formula & space group & case & measured & method & remark & result \\
\hline
TlCuS & No. 129 & - & - & Slack's formula on r2SCAN's elastic constants & - & κ_lat at 300 K from Slack's equation 0.5 W/m-K \\
CaPt3BeGe & No. 187 & - & - & r2SCAN & - & average volume per atom 16.6 Å³ per atom \\
Z phase (CrTaN) & - & - & - & r2SCAN & - & net magnetic moment μ 0.00 μ_B/atom \\
Rb3TaS4 & Pnma & - & - & DD-r2SCANH with spin-orbit coupling & - & difference between the lowest direct and fundamental band gaps (E_dir − Eg) in DD-r2SCANH 0.00 eV \\
LiHf2N3 & Cmcm & - & - & r2SCAN & - & calculated Eg^dir 0.94 eV \\
Hg2O & P2/c & - & - & r2SCAN+rVV10 & - & density ρ 12.50 g cm⁻³; decomposition energy ΔEd (compound minus competing phases) 21 meV/atom; energy of cohesion 1.72 eV/atom; N(EF) 0.02 per eV per atom \\
MoP & P-6m2 & - & density = 7.271 g/cm³ (X-ray) & PBE & - & density ρ 7.25 g cm⁻³; decomposition energy ΔEd (compound minus competing phases) -116 meV/atom; energy of cohesion 5.58 eV/atom; N(EF) 0.40 per eV per atom \\
VMo2Si6 & Fmmm & no spin & - & r2SCAN & - & B0 207 GPa \\
BaMo3Te3 & No. 176 & - & - & r2SCAN & - & density ρ 7.23 g cm⁻³; decomposition energy ΔEd (compound minus competing phases) 71 meV/atom; energy of cohesion 4.39 eV/atom; N(EF) 0.42 per eV per atom \\
NiFe3S6 & No. 8 & - & - & r2SCAN & - & density ρ 3.94 g cm⁻³; decomposition energy ΔEd (compound minus competing phases) 119 meV/atom; energy of cohesion 4.05 eV/atom; N(EF) 0.31 per eV per atom \\
NdPt2B2C & No. 139 & - & - & r2SCAN+rVV10 & 4f moments left out & net magnetic moment μ 0.00 μ_B/atom \\
TiNi3 & No. 166 & - & TiNi3 (P63/mmc): formation enthalpy = -140.16 kJ/mol (298 K) & PBE & - & heat of formation -0.48 eV/atom \\